ZnTiO3 [Cmc21] | r2SCAN shifted to the HSE06 gap | refractive index n_a at 589 nm 2.34 | refractive index n along [010] at λ = 589 nm 2.28 | refractive index along the c axis at 589 nm 2.28